DFT results

Compound  Space group  Case  Theory  Remark  Result
amorphous In-Ga-Zn oxide (In:Ga:Zn = 3:1:2)  -  O atom (neighbours Ga at 1.89 Å (which has 4 O), Ga at 1.90 Å (3 O), Zn at 2.05 Å (4 O), Zn at 2.37 Å (4 O); 2.36 Å from the defect) at an O vacancy (charge 0; the missing O was bonded to 1 In, 1 Ga and 2 Zn; nearest metals Ga at 1.7 Å, In at 1.9 Å, Zn at 2.4 Å, Zn at 2.9 Å and Zn at 2.9 Å)  r2SCAN  such values missed their lab check; a learned potential made the glass; includes a lasting rearrangement of the glass  oxygen-17 quadrupolar coupling C_Q 3.69 MHz; EFG asymmetry parameter η 0.38
the first transition state in the aqueous cleavage of the Si-N bond of Si(OSi(OH)3)(OH)2-NHSiH3 (a cluster model of nitride with silica on it) by OH⁻  -  3 further explicit waters, etchant at 1 mol/L, associative path; at this point: Si-O forms and H transfer  B3LYP-D4/C-PCM  -  d(Si–N) for the bond to the leaving group 1.733 Å; unsigned wavenumber of the imaginary mode 731 1/cm; Si-O distance (forming bond) 1.904 Å; attack angle relative to the bond to the leaving group 86 deg
hexagonal Zr5Sb3P  P63/mcm, No. 193  structure optimized with r2SCAN  PBEsol + Boltzmann transport with a constant mean free path  not checked against measurements  orbital magnetoresistance with the field perpendicular to the current (three-axis average, field × mean free path = 100 T nm) 4.1 %; orbital magnetoresistance with the field perpendicular to the current (three-axis average, field × mean free path = 1000 T nm) 91 %; ordinary (orbital) longitudinal magnetoresistance averaged over three axes at a field–mean-free-path product of 100 T nm 2.5 %; ordinary (orbital) longitudinal magnetoresistance averaged over three axes at a field–mean-free-path product of 1000 T nm 36 %
polar orthorhombic (Pca21) HfO2 with Ce on 12.5% of the cation sites  -  stress-free, one quasi-random Hf28Ce4O64 cell, uniform polarization reversal with oxygen crossing the cation planes, through Pbcm  r2SCAN+rVV10  this method missed its lab check; real films switch at far lower fields  intrinsic switching field from the maximum slope of the energy path, forward 16.0 MV/cm; intrinsic switching field from the maximum slope of the energy path, backward 15.9 MV/cm
alpha-quartz silica  P3221, No. 154  O–P complex (O_i–P_Si), charge 0, spin 1/2, about C2 symmetry, nucleus: Si with 4 O at 1.60 to 1.64 Å, 4.04 Å from the atom with the most spin, mean of 2 alike  r2SCAN on HSE06 geometries  the isotropic part lacks core polarization  ²⁹Si isotropic hyperfine coupling constant 0.32 MHz; b(²⁹Si) (A∥ = a + 2b) -0.23 MHz
the reaction Rh(cod)(Cp)* + O* → Rh(cyclo[CH2CH2CHCHCH2CHCHCH])(Cp)* + OH* on Rh(111)  -  cod: 1,5-cyclooctadiene  harmonic transition-state theory on optB88-vdW//rev-vdW-DF2  the same calculation in rev-vdW-DF2 missed its lab check on barriers; a bond is so stretched that an adsorbate may be little more than its pieces; DFT didn't follow the whole path  log10 kb (s⁻¹ per site, unit coverages) at 300 °C -8.9
gas-phase dissociation 1,4-C6H4F2 → C6H4F (SMILES Fc1cc[c]cc1) + F  -  parent molecule: 1,4-difluorobenzene  r2SCAN-D4//ωB97X-D3(BJ)  not checked against measurements  ΔE_diss(0 K) 5.30 eV
amorphous Ga-Zn oxide (Ga:Zn = 1:2)  -  O atom (bonded to 2 Ga and 2 Zn; 3.11 Å from the defect) at interstitial H (charge -1; as a hydroxyl; nearest metals Ga at 2.3 Å, Zn at 2.3 Å, Zn at 2.4 Å, Zn at 2.6 Å and Zn at 2.7 Å)  r2SCAN  such values missed their lab check; a learned potential made the glass; metals trap two of the electrons, and in HSE06 such forms are almost never as stable as charge +1; includes a lasting rearrangement of the glass; the sign means little, as η is near 1  oxygen-17 quadrupolar coupling C_Q 3.64 MHz; EFG asymmetry parameter η 0.96
Er-substituted wurtzite GaN (41.7% cation-site substitution)  -  zero stress, single Ga28Er20N48 SQS, homogeneous polarization switching via the nonpolar h-BN-like phase  HSE06 on r2SCAN+rVV10 geometries  not checked against measurements  transition-state energy for polarization switching, relative to the initial polar state 190.6 meV per formula unit
gaseous PH(OMe)  -  name: hydrido(methoxo)phosphorus  ωB97M-V//ωB97X-D3(BJ)  -  cation energy change on optimisation from the neutral molecule's geometry -0.31 eV; change in anion energy upon geometry optimization from the neutral structure -0.28 eV
layered hexagonal AlN (layers constrained to be planar) with 8.33% of all cations replaced by B, exclusively in alternate basal planes  -  unstrained Al44B4N48 supercell  r2SCAN+rVV10  -  cell volume normalised by the number of cation sites 19.01 Å3; axial ratio c/a 1.305
In_4 cluster adsorbed on a freestanding MoS2 monolayer with a top-side S vacancy concentration of 1/16  -  minimum-energy configuration found, non-reacted with the surface  HSE06+D3(BJ)//r2SCAN+rVV10  the same calculation in r2SCAN+rVV10 missed its lab check; each separated part has a vacancy of its own; the program warned about an electronic state; the flat form isn't level  energy gain per atom on clustering of isolated adatoms (positive if clustering is favourable) -0.41 eV
Si–O bond cleavage in Si(OH)2F-OH by HF with H3O⁺ in aqueous solution  -  with 3 extra water molecules treated explicitly, 1 mol L⁻¹ preassembled etchant, via an associative pathway  ωB97M-V/SMD//B3LYP-D4  this method missed its lab check; the change with temperature is unreliable  largest free energy barrier at 80 °C measured from the reactants or any preceding minimum 57.0 kJ/mol; lg(k/s⁻¹) per bond from Eyring theory at 80 °C and c(preassociated etchant) = 1 mol/L 4.4
amorphous In-Ga-Zn oxide (In:Ga:Zn = 1:4:1)  -  Ga atom (bonded to 4 O; 3.26 Å from the defect) at interstitial H (charge -1; as a hydroxyl; nearest metals Ga at 2.4 Å, Zn at 2.5 Å, Zn at 2.5 Å, Ga at 2.8 Å and In at 3.0 Å)  r2SCAN  not checked against measurements; a learned potential made the glass; it may ionize in a larger cell; metals trap two of the electrons, and in HSE06 such forms are almost never as stable as charge +1; without the cell's charged background, about 0.2 eV higher per unit of positive charge; with the core hole its sign may differ  initial-state Ga 1s core-level shift (CLS) from the mean Ga binding energy in the defect-free film 0.17 eV; initial-state chemical shift of the Ga 1s XPS binding energy from the same atom's defect-free value 0.12 eV
third intermediate in the aqueous cleavage of the Si-O bond of Si(OSiH3)2Cl-OSiH3 (a cluster model of SiO2) by water (helped by H3PO4)  -  3 further explicit waters, etchant at 1 mol/L, associative path; at this point: adduct  B3LYP-D4/C-PCM  -  d(Si–O) for the bond to the leaving group 1.861 Å
pristine W(110)  -  reaction Mo(NtBu)2(NMe2)2 → Mo(NtBu)(NMe2)2* + NtBu* (Mo(NtBu)2(NMe2)2 = bis(tert-butylimido)bis(dimethylamido)molybdenum) at a full inhibitor layer of trimethoxy(propyl)silane (bound by Si(nPr)(OMe)3 → SiC5H13O2* + CH2O* + ½ H2; 2.0 per nm²), less one molecule per cell,, in-plane cell area 1.48 nm²  r2SCAN+rVV10  not checked against measurements; the reference layer relaxed to a lower form  ΔE_rxn (separated reactants → adsorbed products) -1.56 eV